Calculated properties

Crystal; Symmetry; Theory; Result
tetragonal AgAu4Zn5; No. 123; DFT (r2SCAN); states at Fermi level with spin-orbit coupling 0.23 per eV per atom
La2ScZrP4; P2/m; DFT (r2SCAN); "absorption of a small sphere in water (400 to 700 nm) 12 μm²/μm³; absorption of a small sphere in water (700 to 1350 nm) 5.6 μm²/μm³"
orthorhombic antimonous chloride; No. 62; hybrid DFT (HSE06); computed band gap 4.51 eV
monoclinic Bi2Sb3; No. 8; r2SCAN+rVV10; elastic constant (C46) -16.0 GPa